NiSi (Pnma), randomly distributed substitutional P on Si sites, concentration 12% on the silicon sublattice, 6.2 per 100 sites overall by PBEsol -> smallest nearest-neighbour separation between phosphorus atoms 2.68 Å, closest P···Si contact 2.62 Å, closest P···Ni contact 2.19 Å, smallest nearest-neighbour separation between silicon atoms 2.59 Å, closest Si···Ni contact 2.22 Å, smallest nearest-neighbour separation between nickel atoms 2.56 Å